Simulation summary

Compound & Symmetry & Case & Method & Computed energy band gap [eV] \\
\hline
Ti2SiGe(010) slab & C2/m & film 3.6 angstroms in thickness & PW91 & 0.00 \\